Task: estimate the PBEsol result for TiTa₂C₂Si (I4mm).
Answer: density of states within about 0.2 eV of the Fermi level 0.260 states/eV per atom, Drude plasma energy (mean over directions) 2.557 eV, Drude plasma energy (in the basal plane) 3.080 eV, resistivity times mean free path, ρλ (mean over directions) 32.84 10⁻¹⁶ Ω m² and resistivity times mean free path, ρλ (in the basal plane) 22.83 10⁻¹⁶ Ω m²